Simulation summary

With r²SCAN, we obtain for Ir-193 Moessbauer spectrometry of Na3IrO4 (Cmmm) a Mössbauer quadrupole splitting of iridium of -2.77 mm/s, a principal component of the electric field gradient at the iridium site of -17.5 ×10²¹ V/m² and an EFG asymmetry parameter η at the Ir site of 0.40.

With r2SCAN with HSE06 band edges, we obtain for V on Sr's site in BaSr3O4 (Cmmm) (site 2b at 0.5 0 0, in the growth that favours it most) a formation energy (E_F = E_g/2) of -0.24 eV.

With r2SCAN+U+rVV10, we obtain for Fe(O2)F2 (P-1) an average Fe Bader charge of 1.60 e, an average O Bader charge of -0.01 e and an average F Bader charge of -0.79 e.

With r2SCAN + spin-orbit coupling, we obtain for Rh2CrGa (Fm-3m) a Cr orbital magnetic moment (spin quantization axis along [1 1 −1]) of 0.020 μB and a Cr orbital magnetic moment (spin quantization axis along [1 −1 0]) of 0.025 μB.